Compound; Space group; Method; Result
tetragonal Ba₂ScO₄; I4/mmm; r2SCAN, from the Fermi surface; average plasma frequency ω_p 1.41 eV
orthorhombic ordered Hf₀.₂₅Ti₀.₇₅N; Cmmm; DFT (PBEsol); bulk modulus B 290 GPa
monoclinic CaLaFeSnO₆; Pc; r2SCAN+U, with HSE06's ε∞; static ε_r 23
hexagonal CaLaAgF₆; P-6; DFT (r2SCAN); theoretical energy gap 4.1 eV
orthorhombic Rb₃In₂Bi₃; Cmcm; r2SCAN+rVV10; total magnetic moment per atom 0.0 Bohr magnetons per atom
tetragonal Fe₁₅GaGe₄; P4/mmm; r2SCAN+DMFT at 600 K with a fixed double counting, paramagnetic, with an assumed rate for phonons; "ρ_DMFT(600 K) 110 μΩ-cm; paramagnetic DMFT Seebeck coefficient at 600 K -5 μV K⁻¹"
tetragonal LiGdCl₄; I4₁/a; hybrid DFT (HSE06); theoretical energy gap 5.8 eV
tetragonal HgBeSe₂; I-42d; hybrid DFT (HSE06); "theoretical smallest valence-to-conduction band separation at the same k-point 1.89 eV; mass density 6.85 g/cm3; E_hull (compound itself excluded from the hull) 34 meV per atom"